Formula & Symmetry & Case & Functional & Remark & Result \\
\hline
sodium orthotitanate & No. 2 & neutral Na monovacancy (site 1 of 4), 36-atom cell & r2SCAN & - & mean outward shift of the defect site's first shell of neighbours 0.133 Å; largest shift of a host atom 0.180 Å \\
TiNb2Pt & No. 131 & Sc on the Ti site, 1 in 8 & GAM & - & density of states within about 0.4 eV of the Fermi level 0.953 states/eV per atom \\
Ta2Ru5Co & No. 123 & neutral Ta monovacancy (next to 4 Co and 8 Ru), 32-atom cell, from the pure elements & MACE-MPA-0 (machine-learned potential) & - & defect formation energy 4.23 eV \\
(100) Mg2Ir2Al surface & No. 71 & 7.8 Å film & optPBE-vdW & - & work function 4.43 eV \\
HfPdGe & No. 186 & Sn on the Ge site, 1 in 12 & BEEF-vdW & - & density of states within about 0.4 eV of the Fermi level 0.287 states/eV per atom \\
ordered Bi2Mo0.5W0.5O6 & No. 5 & - & LDA & - & hole mass (harmonic mean over directions) 2.598 m_e \\
(110) Cu2SnS2Se surface & No. 36 & 11.6 Å film & r2SCAN+SOC & - & electron affinity 4.86 eV \\
ordered In0.5Al0.5Cl3 & - & Se on the Cl site in a sheet, 1 in 24 & r2SCAN & - & net spin moment of the cell 1 μB; largest spin moment on one atom 0.637 μB \\
(100) TiTa surface & No. 129 & 4.9 Å film & r2SCAN+SOC & - & work function 3.54 eV \\
(100) ordered In0.4Ga0.4Al0.2Sb surface & No. 119 & 4.4 Å film & HSE06 & - & electron affinity 3.75 eV \\
TaTi2Nb12 & No. 87 & - & SevenNet-0 (machine-learned potential) & - & energy of formation 0.00 eV per atom \\
Fe2P-type Pd2Ge & - & Pb on the Pd site (11-fold site), 16.7% Pb & HSE12s+SOC & - & density of states within about 0.4 eV of the Fermi level 0.289 states/eV per atom \\
CoPt4Cu7 & No. 10 & - & r2SCAN & - & calculated band gap 0.00 eV \\
ordered ZrCuGe0.5Si0.5P & No. 115 & Ta on the Zr site, 1 in 8 & HISS & - & density of states within about 0.4 eV of the Fermi level 0.159 states/eV per atom \\
MgRuAs & No. 129 & Mn on the Ru site, 1 in 8 & PET-OMat-S (machine-learned potential) & - & substitution energy 0.30 eV \\
AgCu5 & Amm2 & (110) surface, 5.5 Å film & HSE06 & doubtful & density of states within about 0.2 eV of the Fermi level 0.232 states/eV per atom \\
PtCuAl4 & C2/m & - & LDA & doubtful & density of states within about 0.4 eV of the Fermi level 0.325 states/eV per atom \\
Fe4PtPd3 & No. 65 & neutral Pd monovacancy (site 2 of 3), 32-atom cell, from the pure elements & BEEF-vdW & doubtful: it includes the strain energy of another functional's geometry & defect formation energy 1.55 eV \\
KAgO2 & Pmmm & neutral Ag vacancy, 32-atom cell & HSEsol & doubtful & calculated widest gap near the Fermi level 0.783 eV \\
In4N2PSb & No. 38 & - & BLYP & - & density of states within about 0.4 eV of the Fermi level 0.188 states/eV per atom \\
(110) Rb2PdF3Cl surface & No. 38 & 7.1 Å film & PBEsol & - & ionization potential 4.88 eV \\
VSn2Se6 & P-31m & sheet, 2 layers & r2SCAN+rVV10 & doubtful: the cells may differ in a second way, such as a distortion that only some of them made, so their differences needn't come from the stated change & density of states within about 0.2 eV of the Fermi level 0.249 states/eV per atom \\
LiSrCuF6 & No. 149 & neutral F monovacancy, 27-atom cell & PBEsol & doubtful & calculated widest gap near the Fermi level 3.407 eV \\
(001) LaO3 surface & No. 63 & 8.3 Å film & PBEsol & - & surface energy 0.60 J/m² \\
(11-20) BeZn3S2Se2 surface & No. 160 & 3.8 Å film & HSE06 & - & ionization potential 6.80 eV \\
sulfur trioxide & No. 14 & Cu on the S site, 12.5% Cu & rVV10 & doubtful: the cell isn't fully relaxed & net spin moment of the cell 3 μB; largest spin moment on one atom 0.985 μB \\
Ca2RuSi2 & No. 12 & - & PET-MAD-S 1.6 (machine-learned potential) & without LO-TO splitting & top optical phonon 365 cm⁻¹ \\
HfTiMoNi & P4mm & (110) surface, 6.7 Å film & HSE06 & - & calculated band gap 0.00 eV \\
Y2CF2 & P-3m1 & (11-20) surface, 5.4 Å film & HSE03+SOC & - & electron affinity 2.18 eV \\
Rb2KAu3Bi2 & No. 166 & Sn on the Bi site, 1 in 8 & MVS & - & calculated widest gap near the Fermi level 0.534 eV; calculated gap between filled and empty levels 0.000 eV \\
ordered Hf0.8Zr0.2Se1.6Te0.4 & - & neutral Se monovacancy (site 8 of 8) in a sheet, 30-atom cell, from the pure elements & PET-OMat-S (machine-learned potential) & doubtful & defect formation energy 2.89 eV \\
(110) thortveitite-type calcium pyroarsenate surface & - & 11.1 Å film & MACE-MPA-0+D3(BJ) (machine-learned potential) & doubtful: the cells may differ in a second way, such as a distortion that only some of them made, so their differences needn't come from the stated change & surface energy 0.77 J/m² \\